DFT results

HSE gives monoclinic C4H5N3 in No. 15 a calculated energy gap of 3.69 eV.
r²SCAN predicts that cubic ZrCrCo4 in No. 216 has a partial DOS of Zr 4d states at EF per eV and Zr atom of 0.70, a partial DOS of Cr 3d states at EF per eV and Cr atom of 0.55 and a partial DOS of Co 3d states at EF per eV and Co atom of 1.35.
r²SCAN predicts that monoclinic Na8EuSn6 in No. 11 has a Sn 5p PDOS per atom integrated over occupied states of 3.2 and an occupied Sn 5p band centre relative to EF of -1.87 eV.
r²SCAN gives rhombohedral Mg4Pd2AgAu in No. 166 a volume per atom of 16.7 Å³ per atom.